DFT results

1. As₃GaSb₂ [#156]: DFT (PBEsol) formation enthalpy 0.09 eV/atom
2. ordered Mg₀.₄Zn₀.₆O [#44]: DFT (PBEsol) formation enthalpy -1.97 eV/atom